According to PET-MAD-S 1.6 (machine-learned potential), ScIrPtSn (space group I-4m2) has a formation enthalpy of -0.83 eV/atom.
According to HSE06, tetragonal AlMoNi<sub>2</sub> (space group P4/mmm) has a formation enthalpy of -0.27 eV/atom.
According to SCAN+rVV10, monoclinic Mg<sub>3</sub>S<sub>2</sub>Se (space group Cc) has a formation enthalpy of -1.60 eV/atom.
According to PBEsol, rhombohedral AsBa<sub>3</sub>Be<sub>3</sub>H<sub>3</sub>P<sub>2</sub> (space group R3) has a formation enthalpy of -0.73 eV/atom.
According to PET-MAD-S 1.6 (machine-learned potential), rhombohedral AlGa<sub>3</sub>NbZr (space group R3m) has a formation enthalpy of -0.43 eV/atom.
At the optB88-vdW level, tetragonal Au<sub>2</sub>HgSiTe<sub>4</sub> (space group I-42m) shows a formation enthalpy of 0.10 eV/atom.
At the r²SCAN+SOC level, cubic AgCu<sub>4</sub>La (space group F-43m) shows a formation enthalpy of -0.15 eV/atom.
At the PBEsol level, LiLuC (space group F-43m) shows a formation enthalpy of -0.20 eV/atom.
According to HSE06, tetragonal Pd<sub>2</sub>Si<sub>4</sub>TiZr (space group P4mm) has a formation enthalpy of -0.65 eV/atom.
According to r2SCAN, monoclinic CuInO<sub>8</sub>W<sub>2</sub> (space group C2/c) has a formation enthalpy of -2.00 eV/atom.
According to HSE06, tetragonal Ta<sub>2</sub>VW (space group P4/mmm) (remark: doubtful: it includes the strain energy of another functional's geometry) has a formation enthalpy of -0.02 eV/atom.
According to HSE06, tetragonal Ge<sub>2</sub>TaTi<sub>2</sub>Zr (space group P4mm) has a formation enthalpy of -0.66 eV/atom.